A loss peak (mostly the O-H stretch of weakly hydrogen-bonded OH bonded to Si; the higher in wavenumber of 2 such) in the infrared difference spectrum (after less before, reacting groups only, field normal to the surface, 20 cm-1 line width) of the step O-H* + O-HfBr3* → (O)2HfBr2* + HBr (earlier: HfBr4 binds at O-H and loses Br as HBr) on amorphous SiO$_{2}$ with a surface OH density of 4.1 nm⁻² (1.5 nm² per periodic cell) was studied in r2SCAN+rVV10 (remark: such values missed their lab check in r2SCAN+rVV10; one small patch, and a learned potential made the glass; the product may have lower forms), where its harmonic wavenumber equals 3732 cm-1.
Within PBEsol at r2SCAN's lattice, a H–La defect pair (H$_{\mathrm{i}}$–La$_{\mathrm{Hf}}$) in baddeleyite-type hafnium(IV) oxide (charge -2, C1 symmetry, local vibrational mode: the highest of 3) is found to have a harmonic wavenumber (96-site cell, one k-point) of 1289 cm-1.
Within rev-vdW-DF2, the band of the bend of SiH bonded to three Si (6 modes per cell) beside the reacting site before the step SiHCl3(g) → SiHCl2* + Cl* (at two bonded surface atoms (bare Si and bare Si)) on H/Si(110) (H-capped everywhere but the reacting site) (1.3 nm² per periodic cell) is found to have a harmonic wavenumber (intensity-weighted mean) of 601 cm-1.
The band of the Si-O stretch of OH bonded to Si (3 modes per cell) at the reacting site before the step O-H* + HfCl4 → O-HfCl3* + HCl on (0001) surface of β-Si$_{3}$N$_{4}$ bearing 6.0 OH and 6.0 NH per square nanometer (1.5 nm² per periodic cell) was studied in rev-vdW-DF2 (remark: such values missed their lab check in r2SCAN+rVV10), where its harmonic wavenumber (intensity-weighted mean) equals 882 cm-1.